DFT results

r²SCAN+rVV10 gives a substitutional boron impurity at the selenium site in cristobalite-like germanium(IV) selenide [I-42d] a net atomic charge of B from Bader analysis, defect charge state -2 of 0.34 e.